Calculated properties

## Ru(0001) surface with a full monolayer of hydrogen adsorbed at fcc sites, reaction MoOCl4 → MoCl4* + O*, cell footprint 1.01 nm²
r2SCAN+rVV10 results
remark: this method missed its lab check on barriers; crowded by its periodic images; the adsorbed molecule is an ion
activation barrier (from the adsorbed state): 1.73 eV

## non-crystalline HfO2 with 6.7 surface OH groups per square nanometer, reaction C2H5* + H2O → C2H6O + H* at a full inhibitor layer of iodoethane (bound by EtI → C2H5* + I*; 1.7 per nm²), 1.19 nm² surface unit cell, gas-phase pressure of 10 Pa
transition-state theory on optB88-vdW//r2SCAN+rVV10 results
remark: r2SCAN+rVV10 missed its lab check on layers' densities and losses; one patch of a glass that a learned potential made; other bonds change too
Arrhenius activation energy of desorption of the gaseous product (250 °C): 0.90 eV
log10 of the rate constant of desorption of the gaseous product in s⁻¹ (250 °C): 8.7

## clean Mo(110), reaction Ru(acac)2(CO)2 → C12H13O6Ru* + H* (by C-H scission; Ru(acac)2(CO)2 = bis(acetylacetonato)dicarbonylruthenium), cell footprint 1.54 nm²
r2SCAN+rVV10 results
remark: not checked against measurements
reaction energy (from the separated reactants to the adsorbed products, with the surface annealed): -6.71 eV

## clean Cu(111), reaction [C6H5N]H* + Al(iBu)3 → [C6H5N]Al(iBu)2* + isobutane (Al(iBu)3 = triisobutylaluminium) at a full inhibitor layer of aniline (bound by aniline → C6H6N* + ½ H2; 5.4 per nm²), less one molecule per cell,, cell footprint 1.48 nm²
rev-vdW-DF2//r2SCAN+rVV10 results
remark: not checked against measurements; a lower path may exist; from a constrained structure, not a true saddle
transition-state energy (relative to the separated reactants): 2.84 eV
activation barrier (from the adsorbed state): 3.47 eV